Calculated properties

Compound	Symmetry	System	Theory	Remark	Result
AgCu3Ga3	I4mm	-	BLYP	doubtful: it includes the strain energy of another functional's geometry	formation energy per atom 0.1 eV/atom
V2MnPd9	P4/mmm	on the lattice of Nb2MnPd9	DFT (PBEsol)	-	total magnetic moment per atom 0.5 μB/atom